Computed values

Be4CuAl (F-43m, No. 216), -4.5% biaxial strain in the (110) plane, other dimensions held by CHGNet 0.3.0 (machine-learned potential) -> E_strained − E_unstrained 32.37 meV/atom, average of the two in-plane principal stresses (tension taken as positive) -12.84 GPa
InNbO2S2 (P21, No. 4) by GGA-PBEsol -> enthalpy of formation -1.5 eV/atom
Sr2MnS4 (I4/mmm, No. 139), +3.6% biaxial strain in the (001) plane by revTPSS -> DOS within ~0.2 eV of E_F 0.493 states/eV per atom, spin polarization near the Fermi level 6.98 %, maximum atom-resolved spin moment 3.243 Bohr magnetons
GeSi5 (C2/m, No. 12) by LDA -> computed E_gap 0.3 eV